According to r2SCAN, an Sr atom inserted into amorphous Ta$_2$O$_5$ (defect charge +2, ensemble average over cells) (remark: a learned potential made the glass) has a Bader atomic charge of Sr at the TS of the hop of 1.63 e, a total spin moment at the transition state (TS) of the hop of 0.0 μ_B, a d$_{min}$(Sr–X), X = any atom, migration saddle point of 2.33 Å and a host strain energy at the saddle point of the hop of 2.91 eV.